DFT results

Compound & Case & Functional & Remark & WF [eV] \\
\hline
Sn1 Te4 Zr1 & two-dimensional structure, in-plane strain: +2%, biaxial & PBE & - & 5.37 \\
Mo1 Se4 Ta1 & two-dimensional structure, in the unit cell of HfTaSe4 & PBE & - & 4.97 \\
niobium dioxide & two-dimensional structure, uniaxially strained by +0.8% along a shortest lattice vector & r2SCAN & doubtful: the cells may differ in a second way, such as a distortion that only some of them made, so their differences needn't come from the stated change & 7.15 \\
TaTeSe & sheet & r2SCAN+rVV10 & - & 5.21 \\
Mo1 Re1 S4 & two-dimensional structure & r2SCAN & - & 4.52 \\
WPtS4 & sheet & PBEsol & doubtful & 4.74 \\
C & sheet & revTPSS & doubtful & 4.15 \\
molybdenum ditelluride & two-dimensional structure, in-plane strain: +0.8%, biaxial & PBEsol & - & 4.58 \\
titanium diselenide & two-dimensional structure, in the unit cell of TiS2 & r2SCAN & - & 5.33 \\
vanadium diselenide & two-dimensional structure & r2SCAN & - & 5.15 \\
niobium disulfide & two-dimensional structure, uniaxial strain of -1.5% in the sheet plane, transverse to the shortest primitive vector & PBEsol & - & 6.07 \\
Nb1 S5 Se1 W2 & two-dimensional structure, uniaxially strained by +3% along a shortest lattice vector & PBE & doubtful & 5.81 \\
Nb1 S1 Se1 & two-dimensional structure, in-plane strain: +3%, biaxial & PBE & doubtful & 6.07 \\
Mo1 Se1 Te3 V1 & two-dimensional structure & PBE & doubtful & 5.02 \\
Se2 Sn1 Te2 Zr1 & two-dimensional structure & HSE06 & doubtful: this k-mesh is coarse for a metal & 5.40 \\
ordered TiSnTe0.5S1.5Se2 & two-dimensional structure & PBE & doubtful & 5.76 \\
Re1 S4 W1 & two-dimensional structure & PBE & - & 5.37 \\
Re1 S1 Se1 & two-dimensional structure, in the unit cell of WSSe & LDA & - & 4.50 \\
S2 Se2 Sn1 Ti1 & two-dimensional structure, in-plane strain: -1%, biaxial & PBE & - & 5.68 \\
Ge1 S2 Se2 Ti1 & two-dimensional structure & PBE & - & 5.96 \\
Hf2 Se6 Ti1 & two-dimensional structure, uniaxial strain of -2% in the sheet plane, transverse to the shortest primitive vector & PBE & - & 5.19 \\
Hf1 Se4 Sn1 & two-dimensional structure & PBEsol & - & 5.78 \\
I1 P1 W1 & two-dimensional structure, in-plane strain: +1.5%, biaxial & PBE & doubtful & 3.20 \\
Hg1 Se1 Sn1 Te1 & two-dimensional structure & WC & doubtful & 4.67 \\
HfVS4 & sheet & MS2 & - & 6.09 \\
Pb3 S8 Zr1 & two-dimensional structure & PBEsol & doubtful & 6.59 \\
titanium oxybromide & two-dimensional structure & LDA+U & - & 5.03 \\
niobium diselenide & two-dimensional structure & PBE & - & 4.91 \\
Pt1 S8 Sn2 V1 & two-dimensional structure, in-plane strain: -0.8%, biaxial & LDA & - & 6.02 \\
Se4 Ti1 W1 & two-dimensional structure & PBEsol & - & 5.51 \\
ordered W0.5Mo0.5Te2 & two-dimensional structure, in-plane strain: +2%, biaxial & PBEsol & - & 4.59 \\
Hf1 S2 Se2 Sn1 & two-dimensional structure & PBEsol & doubtful & 6.23 \\